Computed values

crystal  symmetry  method  B0 [GPa]
SrInAlTe₄  P4/nbm, no. 125  PET-MAD-S 1.6+D3(BJ) (machine-learned potential)  27